DFT results

FeO (space group C2/c), (31-1)-oriented surface
functional: r²SCAN
surface energy: 0.32 J/m²

Cr2VO6 (space group P4_2/mnm), (101)-oriented surface
functional: r²SCAN
surface energy: 0.96 J/m²

Na2HfSi2O7 (space group P-1), (001)-oriented surface
functional: r²SCAN
surface energy: 1.03 J/m²

EuAgF4 (space group I4_1/amd), (111)-oriented surface
functional: r²SCAN
surface energy: 0.55 J/m²

Sr2NiNbO6 (space group I4/m), (110) surface
functional: r²SCAN
surface energy: 1.35 J/m²

Li3BO3 (space group P21/c), (100) surface
functional: r²SCAN+rVV10
surface energy: 0.73 J/m²

Hf2Ga (space group I4/mcm), (103)-oriented surface
functional: r²SCAN
surface energy: 2.17 J/m²

CuHgTe2 (space group I-42d), (102)-oriented surface
functional: r²SCAN+rVV10
surface energy: 0.44 J/m²